Computed values

According to r2SCAN+rVV10, Bi$_4$Te (Cm, #8) has a formation energy from the elements of -0.06 eV/atom.